an O vacancy with 2 N in place of 2 O beside it near the interface of orthorhombic Hf0.5Zr0.5O2(100) on amorphous SiO2, 0.7 Å into the orthorhombic Hf0.5Zr0.5O2 from interface 1
functional: HSE06 hybrid DFT
remark: one site in one model; a metastable level; includes a wider rearrangement of the stack; this method missed its lab check
(+1/0) charge transition level above the VBM of orthorhombic Hf₀.₅Zr₀.₅O₂: 2.39 eV

vacant O site near the interface of orthorhombic-phase Hf₀.₅Zr₀.₅O₂(100) on amorphous Al₂O₃, in orthorhombic Hf₀.₅Zr₀.₅O₂, 5.9 Å from interface 1, at a mixed 1Hf/2Zr coordinated site
functional: r2SCAN meta-GGA
remark: one site in one model; the same calculation in HSE06 missed its lab check
(0/-2) charge transition level above the VBM of orthorhombic Hf₀.₅Zr₀.₅O₂: 4.22 eV